DFT results

β-silicon nitride, interstitial nitrogen, -3 charge state, C_3h configuration by r²SCAN -> mean separation of the defect's nitrogen atom from 3 neighbouring silicon atoms 1.741 Å, net integrated spin magnetization 0 μ_B
diamond cubic Si [Fd-3m], Au on Si's site next to N on Si's site, charge +1, Cs symmetry by r²SCAN -> ⟨d(N–Si)⟩ (defect N, 3 neighbors, 64-site cell, 1 k-point) 1.859 Å, net integrated spin magnetization 1 μ_B
4H-silicon carbide [P63mc], nitrogen substitutional on carbon paired with a silicon vacancy, 4H host, defect with charge -3 and Cs point-group symmetry by r²SCAN -> mean separation of the defect's nitrogen atom from 3 neighbouring silicon atoms 1.764 Å, net integrated spin magnetization 0 μ_B